F-terminated amorphous SiO2 (4.1 F nm⁻²), aniline adsorbed, surface cell area 1.45 nm² by rev-vdW-DF2//r2SCAN+rVV10 (remark: not checked against measurements; one patch of a glass that a learned potential made; the slab has a lower form) => energy of molecular adsorption, with negative values meaning bound -0.59 eV
bare Ru(0001), HfCl4 adsorbed on a full inhibitor layer of butanoic acid (bound by nPrCOOH → C4H7O2* + ½ H2; 6.3 per nm²), less one molecule per cell,, 1.57 nm² cell by optB88-vdW//r2SCAN+rVV10 (remark: not checked against measurements) => energy of molecular adsorption, with negative values meaning bound -0.46 eV
bare TiN(100), thiophene adsorbed, 1.16 nm² cell by r2SCAN+rVV10 (remark: not checked against measurements) => energy of molecular adsorption, with negative values meaning bound -1.30 eV
amorphous Si3N4, surface groups: 4.3 NH2/nm² + 4.3 NH/nm², Mo(CO)6 adsorbed on a full inhibitor layer of butanal (bound by butanal → C4H8O*; 0.9 per nm²), surface cell area 1.16 nm² by ωB97M-V//r2SCAN+rVV10 (remark: not checked against measurements; one patch of a glass that a learned potential made; the slab has a lower form) => energy of molecular adsorption, with negative values meaning bound -0.66 eV
clean (110) facet of Mo, MoO2Cl2 adsorbed on a full inhibitor layer of hexanethiol (bound by HexSH → C6H13* + S* + ½ H2; 2.6 per nm²), less one molecule per cell,, surface cell area 1.54 nm² by optB88-vdW//r2SCAN+rVV10 (remark: not checked against measurements; the inhibitors move aside, over an unknown barrier) => energy of molecular adsorption, with negative values meaning bound -4.22 eV
amorphous Al2O3 with 7.2 OH/nm², bis(tert-butylimido)bis(dimethylamido)molybdenum adsorbed on a full inhibitor layer of bis(dimethylamino)dimethylsilane (bound by SiMe2(NMe2)2 + H* → SiC4H12N* + C2H7N; 1.8 per nm²), surface cell area 1.11 nm² by ωB97M-V//r2SCAN+rVV10 (remark: not checked against measurements; crowded by its periodic images; one patch of a glass that a learned potential made; the slab has a lower form) => energy of molecular adsorption, with negative values meaning bound -0.83 eV
clean (111) facet of Cu, benzaldehyde adsorbed, surface cell area 0.88 nm² by r2SCAN+rVV10 => energy of molecular adsorption, with negative values meaning bound -1.09 eV
clean (110) facet of W, (cyclopentadienyl)trimethoxohafnium adsorbed, surface cell area 1.13 nm² by RPBE//r2SCAN+rVV10 (remark: not checked against measurements) => energy of molecular adsorption, with negative values meaning bound -0.79 eV
amorphous HfO2 with 6.7 OH/nm², H2O adsorbed on a full inhibitor layer of trichloro(propyl)silane (bound by Si(nPr)Cl3 + H* → SiC3H7Cl2* + HCl; 2.5 per nm²), surface cell area 1.19 nm² by ωB97M-V//r2SCAN+rVV10 (remark: r2SCAN+rVV10 missed its lab check on layers' densities and losses; one patch of a glass that a learned potential made) => energy of molecular adsorption, with negative values meaning bound -0.80 eV